Relaxed structures from a DFT study of C substituting for Si at the coincidence interface of C54 TiSi2(001) with Ru(0001)

They can include metastable forms and reference structures, such as a clean host or a free molecule. Learned potentials proposed many of the starting structures, and made any amorphous part.

A slab (CRu48Si55Ti28), relaxed in r2SCAN with the first 24 atoms held:
132
Lattice="9.5153 0 0 4.7153 8.2648 0 0 0 34.15" pbc="T T F"
Ru 4.803 2.753 12.722
Ru 9.56 2.753 12.722
Ru 7.16 6.886 12.722
Ru 11.917 6.886 12.722
Ru 0.071 0.02 12.765
Ru 4.828 0.02 12.765
Ru 2.451 1.391 12.802
Ru 7.209 1.391 12.802
Ru 2.429 4.152 12.765
Ru 7.186 4.152 12.765
Ru 4.808 5.523 12.802
Ru 9.566 5.523 12.802
Si 1.7 2.829 14.694
Si 6.458 2.829 14.694
Si 4.114 4.127 14.698
Si 8.872 4.127 14.698
Si 4.057 6.962 14.694
Si 8.815 6.962 14.694
Si 6.471 8.259 14.698
Si 11.229 8.259 14.698
Ti 4.128 1.396 14.869
Ti 8.885 1.396 14.869
Ti 6.485 5.529 14.869
Ti 11.243 5.529 14.869
Ru 1.663 0.003 6.504
Ru 6.421 0.004 6.504
Ru 4.032 1.383 6.506
Ru 8.79 1.383 6.506
Ru 1.649 2.764 6.504
Ru 6.407 2.764 6.504
Ru 4.021 4.136 6.504
Ru 8.778 4.136 6.504
Ru 6.39 5.515 6.506
Ru 11.148 5.515 6.506
Ru 4.007 6.897 6.504
Ru 8.765 6.897 6.504
Ru 0.073 0.011 8.525
Ru 4.831 0.011 8.525
Ru 2.445 1.387 8.525
Ru 7.203 1.387 8.524
Ru 4.816 2.761 8.523
Ru 9.574 2.761 8.523
Ru 2.431 4.144 8.525
Ru 7.188 4.144 8.525
Ru 4.803 5.519 8.524
Ru 9.561 5.519 8.524
Ru 7.174 6.894 8.523
Ru 11.931 6.894 8.523
Ru 1.664 0.004 10.62
Ru 6.421 0.004 10.62
Ru 4.026 1.385 10.639
Ru 8.784 1.385 10.638
Ru 1.639 2.765 10.62
Ru 6.396 2.765 10.62
Ru 4.022 4.136 10.619
Ru 8.779 4.136 10.619
Ru 6.384 5.517 10.639
Ru 11.141 5.517 10.639
Ru 3.996 6.897 10.619
Ru 8.754 6.897 10.62
Si 0.667 0.8 16.947
Si 5.425 0.799 16.946
Ti 5.36 3.551 16.913
Ti 10.118 3.55 16.918
Si 3.024 4.93 16.946
Si 7.781 4.93 16.947
Ti 7.717 7.684 16.918
Ti 12.475 7.683 16.915
Si 2.937 2.165 16.959
Si 7.694 2.166 16.958
Si 5.293 6.296 16.957
Si 10.052 6.295 16.958
Si 3.045 0.811 19.083
Si 7.805 0.809 19.076
Si 5.336 2.152 19.068
Si 10.091 2.151 19.077
Ti 2.991 3.547 19.087
Ti 7.752 3.547 19.088
Si 5.407 4.942 19.076
Si 10.167 4.942 19.085
Si 7.697 6.286 19.075
Si 12.453 6.286 19.072
Ti 5.35 7.679 19.081
Ti 10.108 7.677 19.081
Si 4.173 0.083 21.205
Si 8.923 0.089 21.203
Ti 1.812 1.485 21.221
Ti 6.566 1.481 21.205
Si 4.219 2.88 21.211
Si 8.977 2.879 21.223
Si 6.519 4.213 21.214
Si 11.278 4.214 21.226
Ti 4.17 5.607 21.207
Ti 8.923 5.603 21.217
Si 6.566 6.998 21.207
Si 11.329 6.996 21.207
Si 1.808 0.075 23.327
Si 6.533 0.088 23.324
Ti 4.184 1.48 23.322
Ti 8.926 1.476 23.338
Ti 6.569 5.607 23.338
Si 4.191 7.002 23.317
Si 8.948 7.009 23.336
Si 1.83 2.885 23.38
Si 6.591 2.884 23.352
Si 4.147 4.2 23.354
Si 8.903 4.196 23.374
Ti 11.314 5.614 23.356
Si 0.654 0.814 25.414
Si 5.402 0.782 25.412
Si 5.348 6.308 25.428
Ti 12.493 7.679 25.433
Si 7.718 2.123 25.498
Si 2.998 2.154 25.497
Si 7.801 4.921 25.518
Si 3.013 4.975 25.509
Si 10.065 6.323 25.482
Ti 7.726 7.662 25.499
Ti 5.362 3.553 25.565
Ti 10.15 3.587 25.577
Si 10.166 1.963 27.544
Ti 5.437 7.715 27.522
Si 3.056 0.906 27.608
Ti 7.41 3.426 27.598
Ti 3.255 3.542 27.597
Ti 10.144 7.842 27.572
Si 7.902 0.703 27.739
C 5.349 3.49 27.713
Si 5.456 5.299 27.709
Si 10.464 5.275 27.655
Si 7.817 6.142 27.65
Si 12.628 6.446 27.698

A slab (CRu48Si55Ti28), relaxed in r2SCAN with the first 24 atoms held:
132
Lattice="9.5153 0 0 4.7153 8.2648 0 0 0 34.15" pbc="T T F"
Ru 4.803 2.753 12.722
Ru 9.56 2.753 12.722
Ru 7.16 6.886 12.722
Ru 11.917 6.886 12.722
Ru 0.071 0.02 12.765
Ru 4.828 0.02 12.765
Ru 2.451 1.391 12.802
Ru 7.209 1.391 12.802
Ru 2.429 4.152 12.765
Ru 7.186 4.152 12.765
Ru 4.808 5.523 12.802
Ru 9.566 5.523 12.802
Si 1.7 2.829 14.694
Si 6.458 2.829 14.694
Si 4.114 4.127 14.698
Si 8.872 4.127 14.698
Si 4.057 6.962 14.694
Si 8.815 6.962 14.694
Si 6.471 8.259 14.698
Si 11.229 8.259 14.698
Ti 4.128 1.396 14.869
Ti 8.885 1.396 14.869
Ti 6.485 5.529 14.869
Ti 11.243 5.529 14.869
Ru 1.663 0.004 6.504
Ru 6.421 0.004 6.504
Ru 4.032 1.383 6.506
Ru 8.79 1.383 6.506
Ru 1.649 2.765 6.504
Ru 6.407 2.765 6.504
Ru 4.021 4.136 6.504
Ru 8.779 4.136 6.504
Ru 6.39 5.515 6.506
Ru 11.147 5.515 6.506
Ru 4.007 6.897 6.504
Ru 8.765 6.897 6.504
Ru 0.073 0.011 8.525
Ru 4.831 0.011 8.525
Ru 2.445 1.387 8.524
Ru 7.203 1.387 8.525
Ru 4.816 2.761 8.522
Ru 9.574 2.761 8.522
Ru 2.431 4.144 8.525
Ru 7.188 4.144 8.525
Ru 4.803 5.519 8.524
Ru 9.561 5.519 8.524
Ru 7.174 6.894 8.523
Ru 11.931 6.894 8.523
Ru 1.664 0.004 10.62
Ru 6.421 0.004 10.62
Ru 4.026 1.385 10.639
Ru 8.784 1.385 10.638
Ru 1.639 2.765 10.62
Ru 6.396 2.765 10.62
Ru 4.022 4.136 10.619
Ru 8.779 4.136 10.619
Ru 6.384 5.517 10.639
Ru 11.142 5.517 10.639
Ru 3.996 6.897 10.62
Ru 8.754 6.897 10.619
Si 0.668 0.799 16.947
Si 5.426 0.799 16.946
Ti 5.36 3.552 16.916
Ti 10.118 3.551 16.916
Si 3.026 4.933 16.946
Si 7.783 4.93 16.943
Ti 7.719 7.687 16.916
Ti 12.476 7.685 16.915
Si 2.936 2.165 16.958
Si 7.694 2.163 16.959
Si 5.294 6.302 16.956
Si 10.054 6.3 16.957
Si 3.051 0.81 19.082
Si 7.81 0.812 19.079
Si 5.341 2.155 19.073
Si 10.096 2.154 19.075
Ti 2.997 3.549 19.084
Ti 7.756 3.55 19.079
Si 5.403 4.945 19.078
Si 10.168 4.941 19.078
Si 7.697 6.287 19.069
Si 12.449 6.289 19.077
Ti 5.348 7.68 19.087
Ti 10.109 7.681 19.085
Si 4.167 0.083 21.219
Si 8.923 0.086 21.224
Ti 1.813 1.484 21.211
Ti 6.569 1.47 21.209
Si 4.22 2.875 21.209
Si 8.973 2.88 21.218
Si 6.528 4.235 21.198
Si 11.285 4.225 21.211
Ti 4.167 5.623 21.212
Ti 8.937 5.617 21.202
Si 6.581 6.994 21.206
Si 11.338 7.014 21.218
Si 1.806 0.056 23.302
Ti 8.948 1.489 23.342
Si 6.585 2.89 23.293
Si 4.141 4.234 23.317
Si 8.907 4.221 23.349
Ti 11.307 5.616 23.347
Si 8.973 6.994 23.339
Si 6.568 0.102 23.403
Ti 4.194 1.479 23.352
Si 1.829 2.882 23.353
Ti 6.573 5.606 23.363
Si 4.173 7.023 23.384
Si 0.74 0.768 25.442
Si 7.694 2.327 25.406
Ti 5.306 3.542 25.412
Ti 7.732 7.642 25.449
Si 5.433 0.848 25.491
Si 2.901 2.123 25.488
Ti 10.135 3.53 25.522
Si 2.969 4.92 25.493
Si 5.365 6.261 25.483
Si 10.114 6.288 25.506
Si 7.777 4.85 25.597
Ti 12.528 7.773 25.615
Si 9.06 1.668 27.341
Si 2.845 0.784 27.641
Ti 6.321 2.151 27.594
Ti 3.415 3.374 27.588
Si 5.58 4.973 27.574
Si 10.371 5.052 27.6
Si 12.67 6.105 27.629
Si 7.784 6.205 27.624
Ti 5.404 7.6 27.621
Ti 9.998 7.76 27.641
C 4.521 1.453 28.042
Si 7.757 0.066 28.428

A slab (Ru48Si56Ti28), relaxed in r2SCAN with the first 24 atoms held:
132
Lattice="9.5153 0 0 4.7153 8.2648 0 0 0 34.15" pbc="T T F"
Ru 4.803 2.753 12.722
Ru 9.56 2.753 12.722
Ru 7.16 6.886 12.722
Ru 11.917 6.886 12.722
Ru 0.071 0.02 12.765
Ru 4.828 0.02 12.765
Ru 2.451 1.391 12.802
Ru 7.209 1.391 12.802
Ru 2.429 4.152 12.765
Ru 7.186 4.152 12.765
Ru 4.808 5.523 12.802
Ru 9.566 5.523 12.802
Si 1.7 2.829 14.694
Si 6.458 2.829 14.694
Si 4.114 4.127 14.698
Si 8.872 4.127 14.698
Si 4.057 6.962 14.694
Si 8.815 6.962 14.694
Si 6.471 8.259 14.698
Si 11.229 8.259 14.698
Ti 4.128 1.396 14.869
Ti 8.885 1.396 14.869
Ti 6.485 5.529 14.869
Ti 11.243 5.529 14.869
Ru 1.663 0.004 6.504
Ru 6.421 0.004 6.504
Ru 4.032 1.383 6.506
Ru 8.789 1.383 6.506
Ru 1.649 2.764 6.504
Ru 6.407 2.764 6.504
Ru 4.021 4.136 6.504
Ru 8.779 4.136 6.504
Ru 6.39 5.515 6.506
Ru 11.147 5.515 6.506
Ru 4.007 6.897 6.504
Ru 8.765 6.897 6.504
Ru 0.073 0.011 8.526
Ru 4.831 0.011 8.526
Ru 2.445 1.387 8.525
Ru 7.203 1.387 8.525
Ru 4.816 2.761 8.523
Ru 9.574 2.761 8.523
Ru 2.431 4.144 8.526
Ru 7.188 4.144 8.525
Ru 4.803 5.519 8.525
Ru 9.561 5.519 8.525
Ru 7.174 6.894 8.523
Ru 11.931 6.894 8.523
Ru 1.664 0.004 10.62
Ru 6.421 0.004 10.62
Ru 4.026 1.385 10.638
Ru 8.784 1.385 10.638
Ru 1.639 2.765 10.62
Ru 6.396 2.765 10.62
Ru 4.022 4.136 10.619
Ru 8.779 4.136 10.619
Ru 6.384 5.517 10.639
Ru 11.142 5.517 10.639
Ru 3.996 6.897 10.62
Ru 8.754 6.897 10.62
Si 0.666 0.799 16.946
Si 5.424 0.798 16.946
Ti 5.359 3.55 16.915
Ti 10.117 3.549 16.917
Si 3.025 4.931 16.946
Si 7.782 4.929 16.942
Ti 7.718 7.685 16.917
Ti 12.474 7.682 16.916
Si 2.936 2.165 16.958
Si 7.693 2.162 16.957
Si 5.293 6.3 16.954
Si 10.053 6.298 16.958
Si 3.048 0.808 19.084
Si 7.807 0.809 19.075
Si 5.338 2.154 19.074
Si 10.093 2.152 19.076
Ti 2.994 3.547 19.086
Ti 7.754 3.548 19.078
Si 5.4 4.944 19.075
Si 10.169 4.939 19.081
Si 7.698 6.285 19.069
Si 12.446 6.287 19.078
Ti 5.348 7.678 19.082
Ti 10.107 7.679 19.085
Si 4.166 0.085 21.222
Si 8.921 0.083 21.212
Ti 1.81 1.483 21.213
Ti 6.566 1.467 21.205
Si 4.216 2.87 21.213
Si 8.969 2.881 21.215
Si 6.523 4.23 21.193
Si 11.28 4.215 21.218
Ti 4.164 5.616 21.21
Ti 8.934 5.615 21.204
Si 6.576 6.99 21.203
Si 11.336 7.014 21.221
Si 1.81 0.051 23.297
Ti 8.951 1.482 23.324
Si 6.573 2.894 23.285
Si 4.137 4.231 23.325
Ti 11.297 5.613 23.343
Si 8.974 6.996 23.339
Si 6.541 0.115 23.42
Ti 4.19 1.479 23.366
Si 1.842 2.868 23.375
Si 8.906 4.216 23.357
Ti 6.57 5.6 23.354
Si 4.16 7.025 23.365
Si 0.757 0.773 25.428
Si 7.714 2.296 25.351
Ti 5.301 3.541 25.43
Si 5.358 6.288 25.443
Ti 10.136 3.541 25.53
Si 2.958 4.936 25.477
Si 10.13 6.335 25.497
Ti 7.738 7.649 25.453
Si 5.398 0.874 25.577
Si 2.94 2.117 25.559
Si 7.769 4.862 25.61
Ti 12.539 7.809 25.603
Si 9.153 1.674 27.352
Ti 6.498 2.207 27.523
Si 5.501 5.019 27.499
Ti 3.221 3.528 27.61
Si 10.272 5.083 27.586
Si 7.75 6.247 27.637
Si 12.56 6.164 27.606
Ti 5.363 7.57 27.615
Si 2.823 0.666 27.665
Ti 10.062 7.717 27.686
Si 7.8 0.11 28.407
Si 4.485 1.61 28.901

A slab (CRu48Si55Ti28), relaxed in r2SCAN with the first 24 atoms held:
132
Lattice="9.5153 0 0 4.7153 8.2648 0 0 0 34.15" pbc="T T F"
Ru 4.803 2.753 12.722
Ru 9.56 2.753 12.722
Ru 7.16 6.886 12.722
Ru 11.917 6.886 12.722
Ru 0.071 0.02 12.765
Ru 4.828 0.02 12.765
Ru 2.451 1.391 12.802
Ru 7.209 1.391 12.802
Ru 2.429 4.152 12.765
Ru 7.186 4.152 12.765
Ru 4.808 5.523 12.802
Ru 9.566 5.523 12.802
Si 1.7 2.829 14.694
Si 6.458 2.829 14.694
Si 4.114 4.127 14.698
Si 8.872 4.127 14.698
Si 4.057 6.962 14.694
Si 8.815 6.962 14.694
Si 6.471 8.259 14.698
Si 11.229 8.259 14.698
Ti 4.128 1.396 14.869
Ti 8.885 1.396 14.869
Ti 6.485 5.529 14.869
Ti 11.243 5.529 14.869
Ru 1.664 0.004 6.504
Ru 6.421 0.003 6.504
Ru 4.032 1.383 6.506
Ru 8.79 1.383 6.506
Ru 1.649 2.764 6.504
Ru 6.407 2.764 6.504
Ru 4.021 4.136 6.504
Ru 8.778 4.136 6.504
Ru 6.39 5.515 6.506
Ru 11.148 5.515 6.506
Ru 4.007 6.897 6.504
Ru 8.765 6.897 6.504
Ru 0.073 0.011 8.525
Ru 4.831 0.011 8.525
Ru 2.446 1.387 8.524
Ru 7.203 1.387 8.524
Ru 4.816 2.761 8.523
Ru 9.574 2.761 8.522
Ru 2.431 4.144 8.525
Ru 7.188 4.144 8.525
Ru 4.803 5.519 8.524
Ru 9.561 5.519 8.524
Ru 7.174 6.894 8.523
Ru 11.932 6.894 8.523
Ru 1.664 0.004 10.62
Ru 6.421 0.004 10.619
Ru 4.027 1.385 10.639
Ru 8.784 1.385 10.639
Ru 1.638 2.765 10.62
Ru 6.397 2.765 10.62
Ru 4.022 4.136 10.619
Ru 8.779 4.136 10.619
Ru 6.384 5.517 10.639
Ru 11.142 5.517 10.639
Ru 3.997 6.897 10.62
Ru 8.754 6.897 10.619
Si 0.667 0.799 16.946
Si 5.425 0.8 16.947
Ti 5.36 3.551 16.915
Ti 10.117 3.551 16.915
Si 3.023 4.929 16.947
Si 7.782 4.93 16.947
Ti 7.717 7.683 16.916
Ti 12.475 7.684 16.917
Si 2.936 2.165 16.958
Si 7.694 2.166 16.958
Si 5.294 6.295 16.958
Si 10.051 6.296 16.958
Si 3.046 0.81 19.08
Si 7.802 0.81 19.079
Si 5.331 2.151 19.075
Si 10.093 2.152 19.071
Ti 2.994 3.547 19.088
Ti 7.747 3.547 19.088
Si 5.41 4.942 19.083
Si 10.163 4.943 19.079
Si 7.694 6.285 19.076
Si 12.455 6.286 19.071
Ti 5.352 7.677 19.08
Ti 10.106 7.679 19.081
Si 4.166 0.09 21.208
Si 8.93 0.084 21.198
Ti 1.808 1.478 21.211
Ti 6.57 1.491 21.213
Si 4.22 2.88 21.223
Si 8.976 2.882 21.212
Si 6.518 4.211 21.228
Si 11.274 4.211 21.215
Ti 4.164 5.6 21.213
Ti 8.926 5.61 21.216
Si 6.57 6.997 21.212
Si 11.324 6.998 21.2
Si 1.785 0.084 23.342
Si 6.548 0.082 23.305
Ti 4.17 1.486 23.345
Ti 8.936 1.474 23.317
Si 1.832 2.885 23.35
Ti 11.32 5.614 23.332
Si 4.194 7.004 23.314
Si 8.935 7.01 23.334
Si 6.594 2.884 23.389
Si 4.144 4.202 23.381
Si 8.909 4.196 23.357
Ti 6.556 5.606 23.357
Si 0.64 0.797 25.408
Si 5.42 0.81 25.412
Si 10.103 6.303 25.426
Ti 12.478 7.676 25.428
Si 7.757 2.111 25.513
Si 2.979 2.156 25.506
Si 7.748 4.918 25.516
Si 3.027 4.969 25.516
Si 5.334 6.358 25.461
Ti 7.736 7.667 25.5
Ti 10.134 3.546 25.573
Ti 5.378 3.581 25.587
Si 5.431 1.949 27.549
Ti 10.092 7.707 27.518
Ti 2.707 3.522 27.601
Ti 8.058 3.464 27.602
Si 5.247 5.277 27.633
Si 7.688 6.171 27.646
Ti 5.394 7.859 27.557
Si 7.77 0.718 27.671
Si 3.11 0.891 27.654
C 10.14 3.48 27.723
Si 10.097 5.291 27.709
Si 12.427 6.367 27.651

A slab (CRu48Si55Ti28), relaxed in r2SCAN with the first 24 atoms held:
132
Lattice="9.5153 0 0 4.7153 8.2648 0 0 0 34.15" pbc="T T F"
Ru 4.803 2.753 12.722
Ru 9.56 2.753 12.722
Ru 7.16 6.886 12.722
Ru 11.917 6.886 12.722
Ru 0.071 0.02 12.765
Ru 4.828 0.02 12.765
Ru 2.451 1.391 12.802
Ru 7.209 1.391 12.802
Ru 2.429 4.152 12.765
Ru 7.186 4.152 12.765
Ru 4.808 5.523 12.802
Ru 9.566 5.523 12.802
Si 1.7 2.829 14.694
Si 6.458 2.829 14.694
Si 4.114 4.127 14.698
Si 8.872 4.127 14.698
Si 4.057 6.962 14.694
Si 8.815 6.962 14.694
Si 6.471 8.259 14.698
Si 11.229 8.259 14.698
Ti 4.128 1.396 14.869
Ti 8.885 1.396 14.869
Ti 6.485 5.529 14.869
Ti 11.243 5.529 14.869
C 7.187 4.148 5.543
Ru 6.357 2.672 6.44
Ru 8.882 4.136 6.442
Ru 6.335 5.611 6.442
Ru 1.654 0.003 6.5
Ru 6.416 0.009 6.499
Ru 8.83 1.313 6.508
Ru 4.036 1.381 6.5
Ru 1.648 2.771 6.498
Ru 3.941 4.139 6.506
Ru 11.146 5.51 6.501
Ru 4.012 6.903 6.498
Ru 8.802 6.964 6.507
Ru 0.077 0.002 8.536
Ru 4.834 0.019 8.535
Ru 2.445 1.388 8.532
Ru 7.209 1.381 8.518
Ru 4.808 2.764 8.514
Ru 9.575 2.752 8.515
Ru 2.422 4.144 8.534
Ru 7.188 4.145 8.547
Ru 4.797 5.519 8.517
Ru 9.562 5.527 8.517
Ru 7.177 6.898 8.515
Ru 11.932 6.895 8.53
Ru 1.667 0 10.622
Ru 6.424 0.01 10.621
Ru 4.028 1.391 10.64
Ru 1.632 2.765 10.621
Ru 6.395 2.757 10.61
Ru 4.023 4.139 10.633
Ru 8.785 4.137 10.61
Ru 6.381 5.519 10.633
Ru 11.136 5.517 10.64
Ru 4 6.892 10.622
Ru 8.753 6.894 10.632
Ru 8.78 1.387 10.653
Si 0.666 0.798 16.947
Si 5.424 0.798 16.947
Ti 5.358 3.549 16.917
Ti 10.117 3.548 16.915
Si 3.024 4.93 16.947
Si 7.781 4.928 16.947
Ti 7.716 7.682 16.916
Ti 12.474 7.682 16.916
Si 2.935 2.163 16.958
Si 7.692 2.163 16.959
Si 5.291 6.294 16.96
Si 10.051 6.294 16.956
Si 3.044 0.807 19.079
Si 7.803 0.808 19.083
Si 5.335 2.15 19.073
Si 10.089 2.151 19.075
Ti 2.991 3.544 19.086
Ti 7.75 3.545 19.089
Si 5.405 4.941 19.081
Si 10.167 4.939 19.081
Si 7.694 6.285 19.071
Si 12.449 6.285 19.077
Ti 5.346 7.678 19.085
Ti 10.107 7.676 19.08
Si 4.168 0.08 21.204
Si 8.922 0.086 21.218
Ti 1.811 1.486 21.212
Ti 6.567 1.477 21.215
Si 4.216 2.878 21.212
Si 8.975 2.874 21.224
Si 6.52 4.209 21.216
Si 11.278 4.207 21.221
Ti 4.165 5.609 21.217
Ti 8.924 5.602 21.208
Si 6.568 6.998 21.204
Si 11.325 7.005 21.212
Si 1.791 0.081 23.314
Ti 4.18 1.478 23.321
Ti 6.556 5.609 23.334
Ti 11.309 5.613 23.335
Si 4.185 7.005 23.343
Si 8.952 7.004 23.317
Si 6.533 0.085 23.361
Ti 8.926 1.478 23.355
Si 1.833 2.877 23.38
Si 6.584 2.881 23.354
Si 4.152 4.198 23.36
Si 8.907 4.207 23.366
Si 0.659 0.778 25.431
Si 5.404 0.849 25.445
Ti 7.717 7.678 25.434
Si 3.017 2.1 25.528
Si 7.709 2.155 25.533
Ti 5.367 3.521 25.526
Si 2.984 4.921 25.466
Si 7.77 4.972 25.485
Si 5.349 6.245 25.464
Si 10.112 6.365 25.457
Ti 12.512 7.68 25.514
Ti 10.133 3.568 25.564
Si 3.073 0.793 27.649
Si 10.161 1.912 27.552
Ti 2.932 3.54 27.573
Ti 7.863 3.61 27.599
Si 5.426 4.989 27.58
Si 10.134 5.227 27.612
Si 12.514 6.14 27.573
Si 7.714 6.326 27.581
Ti 5.341 7.632 27.555
Ti 10.171 7.843 27.554
Si 7.804 0.962 27.659

A slab (CRu48Si55Ti28), relaxed in r2SCAN with the first 24 atoms held:
132
Lattice="9.5153 0 0 4.7153 8.2648 0 0 0 34.15" pbc="T T F"
Ru 4.803 2.753 12.722
Ru 9.56 2.753 12.722
Ru 7.16 6.886 12.722
Ru 11.917 6.886 12.722
Ru 0.071 0.02 12.765
Ru 4.828 0.02 12.765
Ru 2.451 1.391 12.802
Ru 7.209 1.391 12.802
Ru 2.429 4.152 12.765
Ru 7.186 4.152 12.765
Ru 4.808 5.523 12.802
Ru 9.566 5.523 12.802
Si 1.7 2.829 14.694
Si 6.458 2.829 14.694
Si 4.114 4.127 14.698
Si 8.872 4.127 14.698
Si 4.057 6.962 14.694
Si 8.815 6.962 14.694
Si 6.471 8.259 14.698
Si 11.229 8.259 14.698
Ti 4.128 1.396 14.869
Ti 8.885 1.396 14.869
Ti 6.485 5.529 14.869
Ti 11.243 5.529 14.869
Ru 1.664 0.004 6.504
Ru 6.421 0.003 6.504
Ru 4.032 1.383 6.506
Ru 8.79 1.383 6.506
Ru 1.649 2.764 6.504
Ru 6.407 2.764 6.504
Ru 4.021 4.136 6.504
Ru 8.779 4.136 6.504
Ru 6.39 5.515 6.506
Ru 11.147 5.515 6.506
Ru 4.007 6.897 6.504
Ru 8.765 6.897 6.504
Ru 0.073 0.011 8.526
Ru 4.831 0.011 8.525
Ru 2.446 1.387 8.524
Ru 7.203 1.387 8.525
Ru 4.816 2.761 8.523
Ru 9.574 2.761 8.522
Ru 2.431 4.144 8.525
Ru 7.188 4.144 8.525
Ru 4.803 5.519 8.525
Ru 9.561 5.519 8.525
Ru 7.174 6.894 8.523
Ru 11.932 6.894 8.523
Ru 1.664 0.004 10.619
Ru 6.421 0.004 10.619
Ru 4.026 1.385 10.639
Ru 8.784 1.385 10.639
Ru 1.638 2.765 10.619
Ru 6.397 2.765 10.62
Ru 4.021 4.136 10.619
Ru 8.779 4.136 10.62
Ru 6.384 5.517 10.639
Ru 11.142 5.517 10.639
Ru 3.996 6.897 10.62
Ru 8.754 6.897 10.62
Si 0.666 0.796 16.948
Si 5.424 0.8 16.946
Ti 10.116 3.549 16.914
Ti 5.359 3.552 16.917
Si 3.023 4.93 16.945
Si 7.782 4.929 16.947
Ti 7.717 7.682 16.915
Ti 12.474 7.682 16.918
Si 2.934 2.164 16.955
Si 7.693 2.164 16.96
Si 5.294 6.296 16.959
Si 10.05 6.296 16.957
Si 3.044 0.812 19.08
Si 7.805 0.809 19.084
Si 10.094 2.149 19.074
Si 5.332 2.151 19.075
Ti 2.992 3.544 19.08
Ti 7.747 3.546 19.087
Si 5.403 4.944 19.085
Si 10.162 4.942 19.071
Si 7.689 6.283 19.072
Si 12.452 6.281 19.074
Ti 5.35 7.677 19.087
Ti 10.105 7.679 19.08
Si 4.163 0.088 21.201
Si 8.921 0.081 21.218
Ti 1.805 1.471 21.222
Ti 6.563 1.48 21.218
Si 4.21 2.871 21.211
Si 8.969 2.865 21.208
Si 6.517 4.216 21.223
Si 11.272 4.199 21.194
Ti 4.163 5.609 21.223
Ti 8.925 5.609 21.203
Si 6.574 7.006 21.218
Si 11.33 7.01 21.201
Si 6.549 0.073 23.34
Ti 4.183 1.471 23.333
Ti 8.94 1.483 23.335
Si 1.833 2.881 23.34
Si 8.897 4.214 23.332
Ti 11.315 5.59 23.291
Si 8.917 7.002 23.333
Si 1.794 0.072 23.373
Si 6.576 2.882 23.358
Si 4.157 4.196 23.355
Ti 6.544 5.626 23.355
Si 4.195 7.02 23.358
Si 10.186 6.368 25.313
Si 2.995 4.934 25.45
Si 7.707 4.874 25.427
Si 0.631 0.832 25.471
Si 5.386 0.802 25.462
Si 2.97 2.13 25.471
Si 7.738 2.165 25.478
Ti 10.11 3.616 25.504
Si 5.336 6.305 25.526
Ti 7.737 7.645 25.542
Ti 12.479 7.691 25.534
Ti 5.358 3.542 25.571
C 9.137 5.463 26.624
Ti 10.06 7.525 27.494
Si 3.017 0.875 27.598
Si 7.76 0.972 27.642
Si 5.326 1.893 27.626
Si 10.063 2.139 27.566
Ti 3.034 3.528 27.556
Ti 7.699 3.621 27.583
Si 12.515 6.132 27.563
Ti 5.261 7.767 27.607
Si 5.414 5.161 27.662
Si 10.114 4.57 28.05
